Computed values

| crystal | symmetry | functional | calculated density [g/cm3] |
|---|---|---|---|
| MgFeInO4 | P21/m | r2SCAN+U | 5.19 |